L11 PtCu in R-3m, (10-11) surface, ending in half a plane of Pt over Cu by r2SCAN -> outward relaxation of surface Pt atoms relative to the slab center -0.16 Å
zinc-blende GaP in F-43m, (110) surface, ending in GaP over GaP by r2SCAN -> outward relaxation of surface Ga atoms relative to the slab center -0.42 Å, outward relaxation of surface P atoms relative to the slab center 0.19 Å
BaIrP in P213, (110) surface, ending in Ba over BaIrP by r2SCAN -> outward relaxation of surface Ba atoms relative to the slab center -0.23 Å
CdNi4Pr(100) surface in F-43m, half a plane of Pr termination above 2 Ni by r2SCAN -> outward relaxation of surface Pr atoms relative to the slab center -0.13 Å
FeKCs2F6 double perovskite(111) surface, half a plane of K termination above Cs by r2SCAN+U -> outward relaxation of surface K atoms relative to the slab center -0.13 Å
VHfSi(100) surface in P4/nmm, VHfSi termination above VHfSi by r2SCAN -> outward relaxation of surface Hf atoms relative to the slab center -0.09 Å, outward relaxation of surface V atoms relative to the slab center -0.11 Å, outward relaxation of surface Si atoms relative to the slab center 0.05 Å
In2Rh(110) surface in P4/mmm, half a plane of In termination above Rh by r2SCAN -> outward relaxation of surface In atoms relative to the slab center 0.36 Å
GeVO2(10-11) surface in R-3m, half a plane of Ge termination above O by r2SCAN -> outward relaxation of surface Ge atoms relative to the slab center -0.47 Å
Mn2YGe2(103) surface in I4/mmm, Mn termination above Ge by r2SCAN -> outward relaxation of surface Mn atoms relative to the slab center -0.14 Å
Ni3Co(001) surface in Pmmm, half a plane of Ni termination above Ni and Co by r2SCAN -> outward relaxation of surface Ni atoms relative to the slab center -0.14 Å
Ga in Cmce, (001) surface, ending in Ga over Ga by r2SCAN -> outward relaxation of surface Ga atoms relative to the slab center -0.49 Å
LaP5(010) surface in P2_1/m, P termination above half a plane of P, half a plane of P, P and La2P2 by r2SCAN -> outward relaxation of surface P atoms relative to the slab center -0.50 Å
Ru2Ba3O9(01-12) surface in R-3c, O termination above BaO by r2SCAN -> outward relaxation of surface O atoms relative to the slab center -0.06 Å
Cu2UO10P2(100) surface in C2/m, half a plane of Cu termination above 2 O by r2SCAN -> outward relaxation of surface Cu atoms relative to the slab center -1.27 Å
CrB-type AlHf(001) surface in Cmcm, AlHf termination above AlHf by r2SCAN -> outward relaxation of surface Hf atoms relative to the slab center -0.18 Å, outward relaxation of surface Al atoms relative to the slab center 0.12 Å
Sm(110) surface in Fm-3m, half a plane of Sm termination above Sm by r2SCAN -> outward relaxation of surface Sm atoms relative to the slab center -0.36 Å